Computed values

| Crystal | Symmetry | Case | measured | Theory | Remark | Result |
|---|---|---|---|---|---|---|
| AuBrCuI | P3m1, no. 156 | - | - | PBE+D3(BJ) | doubtful: the gap is so narrow that the bands may be crossed or inverted | calculated lowest direct bandgap 0.139 eV |
| zinc-blende gallium arsenide | - | - | band gap = 1.35 eV (ZnS type, 298 K) | GW (G0W0 from PBE) | - | calculated band gap 1.0 eV |
| Al3Ru3Ti2 | P-4m2, no. 115 | (100) in-plane biaxial strain of -1.6% | - | DFT (PBE) | - | volume 14 Å³ per atom |
| FeIr2Sn | Fm-3m, no. 225 | - | - | r2SCAN meta-GGA | - | net magnetic moment μ 1.1 μ_B/atom |
| Ba2VRuO6 | P4/mmm | - | - | PET-OMat-S (machine-learned potential) | - | lowest ω_opt(Γ) (< 0 if imaginary) 101.3 cm^-1 |
| AgAsClIn | I212121, no. 24 | (001) in-plane biaxial strain of +1% | - | DFT (PBE) | - | lattice parameter a 6.337 angstrom; b 6.779 angstrom; c-axis length 11.20 angstrom; calculated density 4.596 g/cm³; average nearest-neighbour interatomic distance 2.596 angstrom; shortest Ag–X distance (X in the first shell) 2.542 angstrom |
| AlGa5Sb6 | P3m1, no. 156 | - | - | r2SCAN meta-GGA | - | lattice parameter a 4.347 angstrom; c-axis length 21.24 angstrom; calculated density 5.286 g/cm³; average nearest-neighbour interatomic distance 2.656 angstrom; shortest Ga–X distance (X in the first shell) 2.650 angstrom; longest Ga–neighbour distance in the first coordination sphere 2.661 angstrom |
| CaF4Pb | P4/nmm, no. 129 | - | - | SevenNet-0+D3(BJ) (machine-learned potential) | without LO-TO splitting | top zone-centre optical mode 436 cm^-1 |
| C5Si4Ti | R3m, no. 160 | - | - | PET-OMat-S (machine-learned potential) | - | lowest ω_opt(Γ) (< 0 if imaginary) 110.7 cm^-1 |
| rutile HfO2 | P42/mnm | - | - | MACE-MPA-0 (machine-learned potential) | - | E − E(Pbca) 12.94 meV/atom |
| SnMoS4 | - | sheet, -1% biaxial strain in its plane | - | RPBE | - | average DOS within approximately ±0.2 eV of the Fermi level 0.361 states/eV per atom |
| ordered SnS1.75Se0.25 | P3m1, no. 156 | - | - | PET-MAD-S 1.6+D3(BJ) (machine-learned potential) | - | modulus of rigidity (Hill average) 22.30 GPa; polycrystalline Young's modulus (Hill) 56.33 GPa; elastic stiffness constant C11 127.3 GPa; elastic stiffness constant C12 43.64 GPa; elastic stiffness constant C13 13.13 GPa; elastic stiffness constant C33 37.17 GPa |